Compound, Space group, System, Theory, Calculated Eg [eV]
orthorhombic AgNaTe, Cmme, -, HSE06, 2.53
rhombohedral HgMg2Te5Zn2, R3m, under +6.75% shear between [0001] and [11-20], PBEsol, 0.58
orthorhombic Al2LaY, Amm2, -, PBEsol, 0.00
rhombohedral Cl6InNa2Sc, R3, -, AK13, 3.16